Calculations on NH3 adsorbed on amorphous SiO2 with 4.1 F per nm² (coverage 0.69 × 10¹⁴ cm⁻², molecular state) with r2SCAN+rVV10 (remark: one small patch, and a learned potential made the glass; the surface is metastable, as it has a lower form) yield a net Bader charge on the adsorbate of 0.07 e and a vacuum level shift on adsorption of -0.81 eV.

With r2SCAN+rVV10//rev-vdW-DF2, we obtain for CH3NH* dissociation into CH3* and NH* on Ru(10-11) (remark: the same calculation in rev-vdW-DF2 missed its lab check) an activation barrier from the adsorbed reactant of 1.25 eV.

Calculations on gaseous ZrClI (name: chloroiodozirconium) with ωB97M-V//ωB97X-D3(BJ) yield a ground-state spin multiplicity of 3.

Calculations on the gas-phase dissociative ionization e⁻ + ZrCl2(NEtMe) → ZrCl(NEtMe)⁺ (rearranged) + Cl + 2 e⁻ with ωB97M-V//ωB97X-D3(BJ) (remark: not checked against measurements) yield a thermochemical threshold energy at 0 K of 11.25 eV.

With r2SCAN with semicore states, we obtain for an O atom (bonded to 2 In and 1 Ga at 1.86 to 2.14 Å) (the higher in coupling of 2 such) in amorphous oxide of In and Ga in the atomic ratio 2:1 (pristine structure from quench run 2) (remark: such values missed their lab check; a learned potential made the glass) a quadrupole coupling C_Q of ¹⁷O of 5.76 MHz.

With r2SCAN with a full core hole, we obtain for an O atom (neighbours Ga at 1.92 Å (which has 4 O), Zn at 2.08 Å (4 O), Zn at 2.08 Å (4 O), In at 2.18 Å (5 O)) in amorphous InGaZnO4 (undefected host, quenched structure no. 4, broadening width 1 eV, energies corrected to reproduce the experimental peak in ZnO) (remark: such values missed their lab check; a learned potential made the glass) an onset of the O K-edge absorption (where the cross-section reaches 0.25 Mb) of 532.25 eV, a centroid of the O K-edge absorption (over 528 to 548 eV) of 538.46 eV, a peak energy of the O K-edge absorption (1st of 4 peaks) of 535.3 eV, a peak energy of the O K-edge absorption (2nd of 4 peaks) of 536.8 eV, a peak energy of the O K-edge absorption (3rd of 4 peaks) of 542.3 eV and a peak energy of the O K-edge absorption (4th of 4 peaks) of 545.1 eV.

With transition-state theory on HSE06-D3(BJ)//r2SCAN+rVV10, we obtain for the reaction [C2H3O2]* + Hf(NMe2)4 → NMe2* + [C2H3O2]Hf(NMe2)3* (Hf(NMe2)4 = tetrakis(dimethylamido)hafnium) at a full inhibitor layer of acetic acid (bound by AcOH + OH* → C2H3O2* + H2O; 4.1 per nm²), less one molecule per cell, on OH-terminated a-MoO3 (4.1 OH/nm²) as a model for molybdenum native oxide (10 Pa gas pressure, 1.46 nm² cell) (remark: not checked against measurements; a structure isn't fully relaxed; from a constrained structure, not a true saddle; its electronic state is in doubt; one patch of a glass that a learned potential made; the product can fall back, so it assumes a further step that takes 1 s; the reference layer relaxed to a lower form; with estimated vibrations) a log10 of the net rate per site in s⁻¹, ignoring competing reactions (150 °C) of 1.4, a log10 of the net rate per site in s⁻¹, ignoring competing reactions (250 °C) of 0.9 and a log10 of the net rate per site in s⁻¹, ignoring competing reactions (350 °C) of -1.4.

With r2SCAN+rVV10, we obtain for SF4 adsorbed at the bare (0001) face of α-Al2O3 (coverage 0.73 × 10¹⁴ cm⁻², molecular state) (remark: partly dissociated, with a bond stretched by over 18%; at best metastable, as a reacted form is lower in r2SCAN+rVV10) a shortest bond from adsorbate S to surface O of 2.04 Å, a shortest bond from adsorbate F to surface Al of 1.78 Å and a largest change in S-F bond length on adsorption of 0.408 Å.

With LAK on r2SCAN geometries, we obtain for GaAs (F-43m) with O replacing 1.56% of the As atoms (3.4×10²⁰ cm⁻³) (neutral dopants arranged periodically, fixed undoped r2SCAN cell, without spin-orbit interaction) (remark: not checked against measurements; the conduction band edge is ill-defined) a shift on doping of the lowest level into which the conduction band edge splits of -0.979 eV, a spectral weight of the lowest level into which the conduction band edge splits of 22 %, a shift on doping of the second-lowest level into which the conduction band edge splits of 0.121 eV and a spectral weight of the second-lowest level into which the conduction band edge splits of 67 %.

With harmonic transition-state theory on rev-vdW-DF2, we obtain for the reaction Ni(CH3N(CH3)CH2C(CH3)O)* → Ni* + CH3N(CH3)CH2C(CH3)O* on Al/Ni-terminated NiAl(110) (remark: this method missed its lab check on barriers) a log10 of the forward rate constant in s⁻¹ (200 °C) of 1.2, a log10 of the forward rate constant in s⁻¹ (300 °C) of 3.0, a log10 of the forward rate constant in s⁻¹ (400 °C) of 4.2 and a log10 of the backward rate constant in s⁻¹ (300 °C, per site at unit coverages) of 6.9.

Calculations on the reaction NH3(g) → 3/2 H2(g) + 1/2 N2(g) with RPBE//rev-vdW-DF2 (remark: not checked against measurements) yield an electronic reaction energy of 0.80 eV, a reaction free energy with each gas at 1 bar (200 °C) of -0.05 eV, a reaction free energy with each gas at 1 bar (300 °C) of -0.16 eV and a reaction free energy with each gas at 1 bar (400 °C) of -0.28 eV.

With ωB97M-V without VV10//ωB97X-D3(BJ), we obtain for gaseous RuF2Cl (name: chlorodifluororuthenium) (remark: not checked against measurements) a mean static electronic polarizability of 8.29 Å³.

Calculations on SiH3Cl(a) → SiH2Cl(a) + H(a) on the Si-terminated (111) face of NiSi2 with harmonic transition-state theory on r2SCAN+rVV10//rev-vdW-DF2 (remark: the same calculation in rev-vdW-DF2 missed its lab check on barriers) yield a log10 of the forward rate constant in s⁻¹ (200 °C) of 6.4, a log10 of the forward rate constant in s⁻¹ (300 °C) of 7.3, a log10 of the forward rate constant in s⁻¹ (400 °C) of 7.9, a log10 of the backward rate constant in s⁻¹ (300 °C, per site at unit coverages) of -0.3 and a log10 of the reaction probability per collision from the gas (300 °C) of -5.4.

Calculations on Cl on S's site in free-standing monolayer MoS2 (2H) under 4% biaxial tension with HSE06 (remark: depends on the cell's size; a lower bound, as the guest's own compounds aren't counted; not checked against measurements) yield a formation energy when neutral (Mo-rich, with Cl from Cl2 gas) of -0.39 eV and a formation energy when neutral (S-rich, with Cl from Cl2 gas) of 1.00 eV.

With r²SCAN, we obtain for a Ga atom (bonded to 5 O; 3.46 Å from the defect) at an O vacancy holding one H (charge -1; as H on metal; the missing O was bonded to 1 In and 2 Ga; nearest metals Ga at 1.7 Å, In at 1.8 Å, Ga at 2.3 Å, Ga at 3.2 Å and Ga at 3.3 Å) in amorphous InGaZnO_x (In/Ga/Zn molar ratio 1/4/1) (remark: such values missed their lab check; a learned potential made the glass; metals trap two of the electrons, and in HSE06 such forms are almost never as stable as charge +1) a quadrupole coupling C_Q of ⁷¹Ga of -17.9 MHz and a field-gradient asymmetry η of 0.45.

Calculations on the gas-phase silylation RhCl(CO)2 + SiH2Cl2 → Rh(SiHCl2)(CO)2 + HCl with CCSD(T)//ωB97X-D3(BJ) (remark: not checked against measurements; a lower saddle may exist; its basis overbinds saddles with such heavy atoms, so the barrier is probably too low) yield a transition-state enthalpy at 298 K (relative to the separated reactants, singlet path, step 1 of 2) of -47.6 kJ/mol.

With r²SCAN, we obtain for La-doped ZnO (P63mc, 2.78% of Zn sites substituted, 1.2×10²¹ cm⁻³) (neutral dopants arranged periodically, fixed undoped r2SCAN cell, without spin-orbit interaction) (remark: the same calculation in HSE06 missed its lab check) a rise of the absorption edge (undoped host with as many electrons in rigid bands) of 1.353 eV, an optical effective mass (undoped host with as many electrons in rigid bands) of 0.470 m_e and a unscreened plasma energy (undoped host with as many electrons in rigid bands) of 1.86 eV.

Calculations on the gas-phase fragmentation of precursor ion Ru(CO)2⁺ to product ion Ru(CO)⁺ and neutral CO with ωB97M-V//ωB97X-D3(BJ) (remark: not checked against measurements; unsure, as CCSD(T) disagrees) yield a dissociation energy at 0 K of 1.71 eV.

Calculations on CoCp2 adsorbed on bare Co(0001) (coverage 1.19 per nm², reacted: split into CoC10H8 (on Co) and 2 × H (on Co), 2 C-H bonds opened) with r2SCAN+rVV10 (remark: this method missed its lab check; other products may be lower) yield a reactive adsorption energy from the gas (negative if exothermic) of -2.36 eV.

With rev-vdW-DF2, we obtain for Si2H6 adsorbed on Si-terminated C54-TiSi2(111) precovered with 8.8 Si per nm² (1.36 nm² cell) a longest Si-H bond length within the adsorbate of 1.50 Å and a Si-Si bond length within the adsorbate of 2.35 Å.

Calculations on the gas-phase reaction HfI4 + cyclo[OSiH2OSiH2] → Hf(OSiH2OSiH2I)I3 (second reactant: a molecular model of a siloxane ring of two Si; surface modeled: silica) with ωB97M-V//ωB97X-D3(BJ) yield a Eckart tunneling factor at the highest transition state (100 °C) of 1, a Eckart tunneling factor at the highest transition state (200 °C) of 1, a Eckart tunneling factor at the highest transition state (300 °C) of 1 and a Eckart tunneling factor at the highest transition state (400 °C) of 1.

With a collision-limit estimate on ωB97M(2)//PBE0-D3(BJ), we obtain for the gas-phase reaction RhCp(CO)(thf) → RhCp(thf) + CO (thf: tetrahydrofuran) (remark: not checked against measurements) a log10 of an upper bound on the high-pressure rate constant in s⁻¹ (200 °C) of -6.4, a log10 of an upper bound on the high-pressure rate constant in s⁻¹ (300 °C) of -2.0 and a log10 of an upper bound on the high-pressure rate constant in s⁻¹ (400 °C) of 1.1.

With r2SCAN + a Boltzmann size-effect model, we obtain for Heusler Pd2ScAl (Fm-3m) ((110) top surface, current in that plane and perpendicular to [1-10], single crystal with fully diffuse surfaces) (remark: not checked against measurements; its bulk resistivity comes from a calculation that missed its lab check; the lattice has imaginary phonons at 295 K in one or more functionals) a thin-film resistivity at 295 K (5 nm thick) of 26.5 μΩ cm, a thin-film resistivity at 295 K (10 nm thick) of 23.8 μΩ cm and a thin-film resistivity at 295 K (20 nm thick) of 22.4 μΩ cm.

Calculations on aluminum in an interstitial position in bixbyite Sc2O3 (chemical potentials referenced to the elemental phases) with r2SCAN with HSE06 band edges (remark: a lower state may be missing; an unsure finite-size correction; not checked against measurements) yield a formation energy with Fermi level in mid gap of -0.02 eV and a most stable charge with Fermi level in mid gap of 3 e.

Calculations on the reaction Ru(dmbd)(CO)2* + H2 → RuH(CO)2(dmbd·H)* (and then RuC8H12O2 leaves to the gas) on amorphous HfO2 with 6.7 OH per nm², carrying the product of Ru(dmbd)(CO)3 → Ru(dmbd)(CO)2* + CO (1.19 nm² cell, gas at 10 Pa) with transition-state theory on HSE06-D3(BJ)//r2SCAN+rVV10 (remark: not checked against measurements; an upper limit; one patch of a glass that a learned potential made; the precursor's own reaction is doubtful; the saddle may be that of another motion) yield a log10 of the net rate per site in s⁻¹, ignoring competing reactions (150 °C) of -5.1, a log10 of the net rate per site in s⁻¹, ignoring competing reactions (250 °C) of -3.0, a log10 of the net rate per site in s⁻¹, ignoring competing reactions (350 °C) of -1.6 and a log10 of the net rate per site in s⁻¹, ignoring competing reactions (450 °C) of -0.6.

With r2SCAN+SOC, we obtain for BaNiO3-type BaTiSe3 (r2SCAN-optimized geometry) (remark: without dispersion, so weakly bound layers or chains may lie too far apart) a ballistic conductance per area (across the (0001) plane) of 0.0946 ×10¹⁵ S/m², a ballistic conductance per area (across the (10-10) plane) of 0.0495 ×10¹⁵ S/m², a ballistic conductance per area (across the (11-20) plane) of 0.0498 ×10¹⁵ S/m² and a ballistic conductance per area (across the (10-11) plane) of 0.0799 ×10¹⁵ S/m².

With ωB97M-V//ωB97X-D3(BJ), we obtain for gaseous GaF2(NH2) (name: amidodifluorogallium) a change in the cation's energy on relaxing from the neutral's geometry of -0.60 eV.

With r2SCAN + Boltzmann transport with a constant relaxation time, we obtain for Ti2Rh (I4/mmm, No. 139) (r2SCAN-optimized geometry) (remark: this method missed its lab check on Hall coefficients for a constant mean free path) an ordinary weak-field Hall coefficient at 295 K (negative if electron-like) (field along a) of -0.596 ×10⁻¹⁰ m³/C, an ordinary weak-field Hall coefficient at 295 K (negative if electron-like) (field along c) of 4.45 ×10⁻¹⁰ m³/C and an ordinary weak-field Hall coefficient at 295 K (negative if electron-like) (averaged over directions) of 1.08 ×10⁻¹⁰ m³/C.

Calculations on gaseous CoCl2(SMe2) with r2SCAN-D4//PBE0-D3(BJ) yield an energy of the broken-symmetry doublet relative to the quartet of 42.8 kJ/mol.

Calculations on the reaction AsH3(g) → AsH2* + H* (dissociative adsorption; AsH2 goes to the Ga atom and H to the Ge atom) at the two atoms of one dimer (bare Ge and bare Ga) on clean germanium (001) surface with a 2×1 reconstruction (lateral cell area of 2.56 nm²) with r2SCAN+rVV10 (remark: not checked against measurements) yield a reaction energy (from the separated reactants to the product) of -1.28 eV.

With HSE06 ΔSCF, we obtain for an Al atom (bonded to 4 O at 1.75 to 1.83 Å; 1.5 Å into the amorphous Al2O3 from the interface) in a stack of all-amorphous Al2O3-on-InGaZn4O7 stack (remark: atoms' shifts narrowly missed their lab check; one small model of the interface; the frozen core made Al's shifts 12% off in test molecules) a core-level Al 2p binding-energy shift (relative to the mean line inside the amorphous Al2O3) of 0.20 eV.

Calculations on interstitial Ta in 4H-SiC (P63mc) (4H polytype, charge 0, spin 1/2, about C3v symmetry) with DD-PBE0 on HSE06 geometries yield a net spin on all the C atoms of 0.31 electrons, a net spin on all the Si atoms of 0.33 electrons and a net spin on all the Ta atoms of 0.36 electrons.